Computed values

Calculations on vacant O site near the boundary between non-crystalline Al2O3 and non-crystalline SiO2 (0.5 Å into the amorphous SiO2 from interface 1, at a site bonded to 1 Al + 1 Si) with TASK (remark: one site in one model; a metastable level in HSE06; a lower state of another sort isn't counted; the same calculation in HSE06 missed its lab check) yield a transition level above valence band of amorphous Al2O3 (+2/+1) of 1.70 eV.